{"formula": "Zr4TiZn", "sg": "P4/mmm, No. 123", "case": "(101) surface plane, thickness t = 12.0 Å", "xc": "DFT (r2SCAN)", "mean density of states in a window of roughly ±0.2 eV centred on EF [states/eV per atom]": 1.267}
{"formula": "Mg4Pt2Ag", "sg": "R-3m, No. 166", "xc": "HSEsol", "mean density of states in a window of roughly ±0.2 eV centred on EF [states/eV per atom]": 0.309}
{"formula": "LaNiAs2", "sg": "P4/nmm, No. 129", "case": "(100) surface plane, thickness t = 9.9 Å", "xc": "hybrid DFT (HSE06)", "mean density of states in a window of roughly ±0.2 eV centred on EF [states/eV per atom]": 0.437}
{"formula": "La2Pt3NiIn2", "sg": "P3m1, No. 156", "case": "(11-20) surface plane, thickness t = 4.6 Å", "xc": "optB88-vdW", "mean density of states in a window of roughly ±0.2 eV centred on EF [states/eV per atom]": 0.561}